{"formula": "monoclinic InSn5Te6", "sg": "C2/m", "xc": "r2SCAN+rVV10", "intraband plasma frequency [eV]": 2.99, "√⟨v_F²⟩ [×10⁵ m/s]": 5.88, "ρ_0λ product [×10⁻¹⁶ Ω m²]": 35.2, "lowest free-carrier plasma energy [eV]": 2.83, "max. plasma freq. [eV]": 3.17, "ρλ along the most favorable axis [×10⁻¹⁶ Ω m²]": 31.3}
{"formula": "tetragonal Sr2Ni3PdGe4", "sg": "P-4m2", "xc": "r2SCAN", "intraband plasma frequency [eV]": 4.61, "√⟨v_F²⟩ [×10⁵ m/s]": 5.30, "ρ_0λ product [×10⁻¹⁶ Ω m²]": 12.6, "lowest free-carrier plasma energy [eV]": 3.11, "max. plasma freq. [eV]": 5.20, "ρλ along the most favorable axis [×10⁻¹⁶ Ω m²]": 9.57}